First-principles data

Hf diffusion along the Σ11 (113)[1-10] symmetric tilt grain boundary in fcc Rh was studied in r2SCAN meta-GGA (remark: this method missed its lab check), where its activation energy including any defect formation (along [1-10]) equals 2.43 eV, its activation energy including any defect formation (along [33-2]) equals 3.25 eV, its activation energy in the easiest direction minus the bulk's equals -1.11 eV and its activation energy in the easiest direction minus the bulk's, plus the segregation energy equals -1.33 eV. W diffusion along the Σ13 (31-40)[0001] symmetric tilt grain boundary in hcp Ru was studied in r2SCAN meta-GGA (remark: this method missed its lab check), where its activation energy including any defect formation (along [0001]) equals 3.02 eV and its activation energy including any defect formation (along [5-720]) equals 3.08 eV. Within r2SCAN meta-GGA, grain boundary diffusion of Ga along the Σ5 (310)[001] symmetric tilt grain boundary in fcc Cu (remark: this method missed its lab check) is found to have an activation energy including any defect formation (along [001]) of 0.78 eV, an activation energy including any defect formation (along [1-30]) of 1.03 eV, an activation energy in the easiest direction minus the bulk's of -1.09 eV and an activation energy in the easiest direction minus the bulk's, plus the segregation energy of -1.28 eV. Mg diffusion in Mo (bulk) was studied in RPBE (remark: the same calculation in r2SCAN missed its lab check), where its activation energy including any defect formation equals 3.87 eV.